Q: What does DFT (r2SCAN) give for Ba₃Ti₂SnO₉ (space group P3̄m1)?
A: The unit-cell parameter a is 5.712 angstrom, the c-axis length is 6.998 angstrom, the volumetric mass density is 6.471 g cm⁻³ and the average nearest-neighbor distance is 2.163 angstrom.